Computed values

PbFCl-type BaFI, (100) surface plane, d_slab = 11.5 Å / HSE06@PBE / calculated bandgap energy 4.52 eV
cubic CaSO4 [F-43m], neutral O monovacancy, 24-atom supercell, referenced to the pure elements / DFT (PBE) / formation enthalpy 3.03 eV
monoclinic Ga3InCu4O8 [P2/m], neutral Cu monovacancy (site 1 of 2), 32-atom simulation cell / rVV10 / calculated maximum bandgap in the neighbourhood of the Fermi energy 0.991 eV / calculated ε(lowest unoccupied) − ε(highest occupied) 0.000 eV
monoclinic AlGa2PAs2 [Pm] / PBEsol+D3(BJ) / calculated maximum bandgap in the neighbourhood of the Fermi energy 1.059 eV / calculated ε(lowest unoccupied) − ε(highest occupied) 1.059 eV
rutile (TiO2), (100) surface plane, d_slab = 11.5 Å / DFT (PBE) / calculated bandgap energy 2.14 eV; vs lab value: bulk TiO2 (rutile, P42/mnm): band gap 3.0 eV
monoclinic ordered Hf0.5Zr0.5O2 [C2/m], neutral O monovacancy (next to 3 Zr), 36-atom simulation cell / DFT (PBEsol) / average outward breathing displacement of the defect's nearest neighbours -0.006 Å / largest displacement magnitude among host-lattice atoms 0.065 Å
cubic IrCo3 [Pm-3m] / PET-OMat-S (machine-learned potential) / volume 11.8 Å³/atom
tetragonal NiPd2RuGe2 [P-4m2] / DFT (PBEsol) (remark: without LO-TO splitting) / top zone-centre optical mode 286 cm-1
trigonal W3ZrHf2N6 [P3] / rSCAN / calculated bandgap energy 0.00 eV
hexagonal Ag2Ba2CS [P-6m2], neutral interstitial S, 24-atom supercell, referenced to the pure elements / PBE+D3 (remark: doubtful: it includes the strain energy of another functional's geometry) / formation enthalpy 2.87 eV
rhombohedral Sn2ZnMgO6 [R3] / DFT (LDA) / formation enthalpy -2.10 eV per atom
monoclinic ordered NbAs0.75P0.25 [Cm], Sb replacing P, on 1 of 6 sublattice sites / DFT (PBEsol) / DOS within ~0.4 eV of EF 0.268 states/eV per atom